Simulation summary

NdO0.91N0.39 gate dielectric on 3C-SiC
functional: r2SCAN with hybrid band edges
remark: a learned potential made the glass; this method failed its lab check; 4f levels left out
electron barrier: 0.916 eV
hole barrier: -0.321 eV

tellurium (10-10)/AlInP2 (001) [zincblende (100)]
functional: r2SCAN+rVV10 with HSE06 band edges
valence offset (film less substrate): 1.26 eV
conduction offset (film less substrate): -0.52 eV